{"formula": "Sc₂Co₃Al", "sg": "R3̄m, #166", "case": "Si_Al center, 1 in 4", "xc": "BLYP", "remark": "doubtful: it includes the strain energy of another functional's geometry", "substitution energy [eV]": -0.37}
{"formula": "Mo₂C (dimolybdenum carbide)", "sg": "Pnnm, #58", "case": "(001) facet, 10.5 Å film", "xc": "r²SCAN+D3(BJ)-ATM", "work function [eV]": 4.39, "measured": "Mo2C (phase not stated): work function = 4.74 eV"}
{"formula": "Ta₆NbVC₄", "sg": "P3m1, #156", "case": "Cr_V center, 1 in 4", "xc": "r²SCAN", "remark": "doubtful: the moment doesn't fit the electron count, so bands are partly filled on this k-mesh", "net spin moment of the cell [μB]": 1.287, "largest spin moment on one atom [μB]": 1.828}
{"formula": "Fe2BiSb3F16", "sg": "Cm", "xc": "PET-OMat-S (machine-learned potential)", "volume [Å³ per atom]": 15.6}
{"formula": "BaFeO₃", "sg": "Pm3̄m, #221", "case": "Rb_Ba center, 1 in 7", "xc": "SOGGA", "density of states within about 0.4 eV of the Fermi level [states/eV per atom]": 0.281, "spin polarisation near the Fermi level [%]": -17.60, "net spin moment of the cell [μB]": 24.57, "largest spin moment on one atom [μB]": 2.842}
{"formula": "BaNiGa₂", "sg": "Cmcm, #63", "case": "Ag_Ni center, 1 in 8", "xc": "r²SCAN", "lattice constant a [Å]": 4.119, "lattice constant b [Å]": 12.15, "lattice constant c [Å]": 7.150, "mean distance from the doped site to its 6 nearest neighbours [Å]": 2.642, "change in volume per atom [%]": 1.993}
{"formula": "Fe₂Ga₂S₅", "sg": "P6₃/mmc, #194", "case": "two-dimensional crystal, 2 layers", "xc": "HISS", "remark": "not the ground state", "ionization potential [eV]": 5.30}
{"formula": "InGa₆Sb₇", "sg": "P1, #1", "case": "In_Ga⁰ center (site 1 of 6), 28-atom cell, from the pure elements", "xc": "MACE-MPA-0 (machine-learned potential)", "formation energy [eV]": 0.14}